First-principles data

According to r2SCAN, orthorhombic CsAgAuTaTe4 (space group Ama2) has a magnetization M of 0.0 Bohr magnetons per atom.
At the r2SCAN level, orthorhombic Ag2In3AsS4 (space group Cmc21) shows a magnetization M of 0.0 Bohr magnetons per atom.
At the r2SCAN+rVV10 level, CrN2H2 (space group P63/mmc) shows a magnetization M of 0.0 Bohr magnetons per atom.
According to r2SCAN, Pt3SeS2 (space group C2/c) has a magnetization M of 0.0 Bohr magnetons per atom.
At the PBEsol level, cubic CaMg (space group Pm-3m) shows a magnetization M of 0.0 Bohr magnetons per atom.
At the r2SCAN level, trigonal Hf11C8Cl6 (space group P3m1) shows a magnetization M of 0.0 Bohr magnetons per atom.
According to r2SCAN+rVV10, trigonal InZrS3 (space group P-31m) has a magnetization M of 0.0 Bohr magnetons per atom.
At the r2SCAN+rVV10 level, Bi2SbAsO8 (space group P-1) shows a magnetization M of 0.0 Bohr magnetons per atom.
According to r2SCAN, SrNi3Sb3 (space group Pm-3) has a magnetization M of 0.0 Bohr magnetons per atom.
According to MS2, tetragonal SnIF (space group P4/nmm) has a magnetization M of 0.0 Bohr magnetons per atom.
According to r2SCAN, orthorhombic SrRuO3 has a magnetization M of 0.4 Bohr magnetons per atom. Experimentally, it has a saturation moment per atom of 0.28 μB (orthorhombic perovskite).
According to r2SCAN+U, orthorhombic SrNiO2 (space group Cmcm) has a magnetization M of 0.0 Bohr magnetons per atom.
At the r2SCAN+rVV10 level, KTlMoO4 (space group C2/m) shows a magnetization M of 0.0 Bohr magnetons per atom.
At the r2SCAN+rVV10 level, tetragonal NaBaTaNbO5N (space group P4mm) shows a magnetization M of 0.0 Bohr magnetons per atom.
At the r2SCAN+rVV10 level, orthorhombic Ba5Bi6 (space group Fdd2) shows a magnetization M of 0.0 Bohr magnetons per atom.
According to r2SCAN+U, CrO2 (space group Cmcm) has a magnetization M of 0.0 Bohr magnetons per atom. In experiments on CrO2 (rutile, P42/mnm), the saturation moment per atom is 0.67 μB (0 K).